Within r2SCAN molecular dynamics, one impact of a neutral 50 eV Ar atom on Si(100)-(2×1), with one F on each dimer atom (incident along the normal, aimed at a point 0.1 Å from the middle of the widest gap between the top atoms, on a line that passes 1.89 Å from Si 1.2 Å below the top and 0.15 Å from Si 2.5 Å below the top, slab at 0 K, depths below the host's highest atom, negative above it) (remark: the slab is thin for this impact; one trajectory, not a mean) is found to have a depth of the impinging particle after 26.2 fs of simulation time of 0.51 Å, a depth of the impinging particle after 31.1 fs of simulation time of 1.14 Å, a depth of the impinging particle after 32.3 fs of simulation time of 1.26 Å, a depth of the impinging particle after 84.7 fs of simulation time of 2.38 Å, a depth of the impinging particle after 209.9 fs of simulation time of 3.41 Å and a depth of the impinging particle after 377.9 fs of simulation time of 3.17 Å.

Within r2SCAN molecular dynamics, one impact of a neutral 25 eV Xe atom on bare W(110) (incident along the normal, aimed at a point 0.1 Å from the highest W atom, on a line that passes 0.10 Å from W at the top and 1.48 Å from W 2.1 Å below the top, slab at 0 K, depths below the host's highest atom, negative above it) (remark: one trajectory, not a mean) is found to have a depth of the impinging particle after 1.3 fs of simulation time of -4.67 Å, a depth of the impinging particle after 11.6 fs of simulation time of -4.05 Å, a depth of the impinging particle after 22.3 fs of simulation time of -3.40 Å, a depth of the impinging particle after 33 fs of simulation time of -2.75 Å, a depth of the impinging particle after 44.1 fs of simulation time of -2.10 Å and a depth of the impinging particle after 54.9 fs of simulation time of -1.67 Å.

One impact of a neutral 5 eV H atom on bare Ru(0001) (incident along the normal, on a line that passes 0.77 Å from Ru at the top and 1.30 Å from Ru 2.0 Å below the top, slab at 0 K, depths below the host's highest atom, negative above it) was studied in r2SCAN molecular dynamics (remark: one trajectory, not a mean; leaves out the loss to the electrons, which may be larger), where its depth of the impinging particle after 11.6 fs of simulation time equals -0.72 Å, its depth of the impinging particle after 15 fs of simulation time equals -1.12 Å, its depth of the impinging particle after 18.4 fs of simulation time equals -1.86 Å, its depth of the impinging particle after 24.1 fs of simulation time equals -2.82 Å and its depth of the impinging particle after 28.1 fs of simulation time equals -3.32 Å.

One impact of a neutral 50 eV Ar atom on initially bare monoclinic HfO2(-111), after adding 10.7 HF per nm² (incidence: normal, impact parameters: 1.26 Å (H, 0.3 Å deep) and 1.79 Å (F, 0.2 Å deep), slab temperature: 0 K, depth origin: topmost host atom, positive downward) was studied in r2SCAN molecular dynamics (remark: one trajectory, not a mean), where its depth of the impinging particle after 26.6 fs of simulation time equals 1.20 Å, its depth of the impinging particle after 27.8 fs of simulation time equals 1.33 Å, its depth of the impinging particle after 47.2 fs of simulation time equals 2.44 Å, its depth of the impinging particle after 75 fs of simulation time equals 1.71 Å, its depth of the impinging particle after 107.6 fs of simulation time equals 0.12 Å and its depth of the impinging particle after 129.6 fs of simulation time equals -0.96 Å.